Simulation summary

CsAg2RhF6 (space group No. 148), [11-20] axis strained uniaxially by +0.8% by HSE12s+SOC => computed min. direct gap 4.584 eV
BeZn2SeTeS (space group Cm) by WC => computed min. direct gap 1.365 eV
GaMoO4F (space group No. 129) by LDA => computed min. direct gap 3.194 eV
MgCdHg4Te6 (space group No. 156), (0001)-plane biaxial strain: +1% by HSE06 => computed min. direct gap 0.386 eV, E_strain 1.578 meV/atom, mean biaxial stress (tension positive) 0.753 GPa